First-principles data

When S_C at the C core of the basal-plane 90° Shockley partial dislocation in SiC (P6₃mc) (4H polytype, Burgers vector 1/3⟨1-100⟩, line along ⟨11-20⟩, glide plane (0001), core structure: glide set, with the single-period reconstruction, one defect per 12.3 Å of line) is calculated with HSE06 on r²SCAN geometries (remark: the same calculation in r2SCAN missed its lab check in Si; the clean core has a lower form, which was corrected for), the binding energy to the dislocation (positive if they attract, Fermi level 0.51 eV above the valence band) is 0.87 eV and the binding energy to the dislocation (positive if they attract, Fermi level 2.61 eV above the valence band) is 3.27 eV.